{"formula": "Mg4TeSe3", "sg": "R-3m", "xc": "r2SCAN+rVV10", "density [g cm⁻³]": 4.42, "cohesive energy Ec [eV atom⁻¹]": 3.56}
{"formula": "Er2UPt9", "sg": "P4/mmm", "xc": "DFT (r2SCAN)", "density [g cm⁻³]": 18.81, "energy relative to competing phases [meV atom⁻¹]": -1, "density of states at the Fermi energy [per eV per atom]": 0.58}
{"formula": "ScAlTe3Cl", "sg": "P-3m1", "xc": "r2SCAN+D4", "density [g cm⁻³]": 4.32, "energy relative to competing phases [meV atom⁻¹]": 124, "density of states at the Fermi energy [per eV per atom]": 0.36}
{"formula": "SrHf18C4N17", "sg": "C2/m", "xc": "DFT (r2SCAN)", "density [g cm⁻³]": 11.31, "energy relative to competing phases [meV atom⁻¹]": 19, "cohesive energy Ec [eV atom⁻¹]": 7.43, "density of states at the Fermi energy [per eV per atom]": 0.14}
{"formula": "Zr3O3N2", "sg": "C2/c", "xc": "DFT (r2SCAN)", "density [g cm⁻³]": 5.03, "energy relative to competing phases [meV atom⁻¹]": 59, "cohesive energy Ec [eV atom⁻¹]": 7.24}
{"formula": "Cs3K(TeO3)2", "sg": "P321", "xc": "r2SCAN+rVV10", "density [g cm⁻³]": 4.65, "energy relative to competing phases [meV atom⁻¹]": 14, "cohesive energy Ec [eV atom⁻¹]": 3.77}
{"formula": "Zr17MoO18", "sg": "P-62m", "xc": "DFT (r2SCAN)", "density [g cm⁻³]": 6.95, "cohesive energy Ec [eV atom⁻¹]": 7.05, "density of states at the Fermi energy [per eV per atom]": 0.204}
{"formula": "LaYO3 (lanthanum yttrium oxide)", "sg": "C2/m", "xc": "DFT-PBEsol", "density [g cm⁻³]": 6.31, "energy relative to competing phases [meV atom⁻¹]": 43}
{"formula": "PrNiSn3", "sg": "I4mm", "xc": "DFT (r2SCAN)", "density [g cm⁻³]": 7.74, "density of states at the Fermi energy [per eV per atom]": 0.307}
{"formula": "NdHTe", "sg": "P4/nmm", "xc": "r2SCAN+rVV10", "density [g cm⁻³]": 7.12, "energy relative to competing phases [meV atom⁻¹]": 113}
{"formula": "AcN (actinium nitride)", "sg": "Fm-3m", "xc": "r2SCAN+rVV10", "density [g cm⁻³]": 9.54, "energy relative to competing phases [meV atom⁻¹]": -165, "cohesive energy Ec [eV atom⁻¹]": 5.67}
{"formula": "TcAs23Te24Se23Br", "sg": "P1", "xc": "r2SCAN+rVV10", "density [g cm⁻³]": 5.42, "cohesive energy Ec [eV atom⁻¹]": 2.83}
{"formula": "Ca3SiO", "sg": "I4_1/a", "xc": "r2SCAN+rVV10", "density [g cm⁻³]": 2.21, "energy relative to competing phases [meV atom⁻¹]": 223, "cohesive energy Ec [eV atom⁻¹]": 4.31}
{"formula": "α-silicon nitride", "xc": "DFT (r2SCAN)", "density [g cm⁻³]": 3.19, "energy relative to competing phases [meV atom⁻¹]": -497, "cohesive energy Ec [eV atom⁻¹]": 6.02, "experimental value": "density = 3.19 g/cm³ (α), cohesive energy = 3993.2 kJ/mol (α)"}
{"formula": "Mg2Al6B2C5", "sg": "R-3c", "xc": "DFT (r2SCAN)", "density [g cm⁻³]": 2.84, "energy relative to competing phases [meV atom⁻¹]": 166, "cohesive energy Ec [eV atom⁻¹]": 5.07}
{"formula": "TiO2", "sg": "C2/m", "xc": "DFT (r2SCAN)", "density [g cm⁻³]": 4.03, "energy relative to competing phases [meV atom⁻¹]": 48, "cohesive energy Ec [eV atom⁻¹]": 6.73, "experimental value": "TiO2 (phase not stated): cohesive energy = 6.59 eV per atom (atomization enthalpy at 298 K, from measured heats, thermochemical cycle); TiO2 (rutile, P42/mnm): density = 4.26 g/cm³ (specific gravity)"}
{"formula": "Co3PtAl4", "sg": "R-3m", "xc": "DFT (r2SCAN)", "density [g cm⁻³]": 8.10, "cohesive energy Ec [eV atom⁻¹]": 4.95, "density of states at the Fermi energy [per eV per atom]": 0.21}
{"formula": "K3SrCaY3Mn4O16", "sg": "P21/m", "xc": "DFT (r2SCAN)", "density [g cm⁻³]": 4.72, "energy relative to competing phases [meV atom⁻¹]": 33, "cohesive energy Ec [eV atom⁻¹]": 5.44}
{"formula": "BeB12H12", "sg": "C2/c", "xc": "DFT (r2SCAN)", "density [g cm⁻³]": 1.03, "energy relative to competing phases [meV atom⁻¹]": -101, "cohesive energy Ec [eV atom⁻¹]": 4.46}
{"formula": "SnGe6Si", "sg": "I-4", "xc": "r2SCAN+rVV10", "density [g cm⁻³]": 5.14, "energy relative to competing phases [meV atom⁻¹]": 32, "cohesive energy Ec [eV atom⁻¹]": 4.05}
{"formula": "Li2Zr6Ta3C6O6", "sg": "C2/m", "xc": "DFT (r2SCAN)", "density [g cm⁻³]": 7.67, "cohesive energy Ec [eV atom⁻¹]": 7.32, "density of states at the Fermi energy [per eV per atom]": 0.139}
{"formula": "Sr3P2H4", "sg": "R-3m", "xc": "r2SCAN+rVV10", "density [g cm⁻³]": 3.08, "energy relative to competing phases [meV atom⁻¹]": 51, "cohesive energy Ec [eV atom⁻¹]": 3.26}
{"formula": "HfSnS4", "sg": "P2/m", "xc": "r2SCAN+rVV10", "density [g cm⁻³]": 5.14, "cohesive energy Ec [eV atom⁻¹]": 4.85}
{"formula": "LiCuAl2", "sg": "F-43m", "xc": "DFT-PBEsol", "density [g cm⁻³]": 3.68, "energy relative to competing phases [meV atom⁻¹]": 140, "density of states at the Fermi energy [per eV per atom]": 0.25}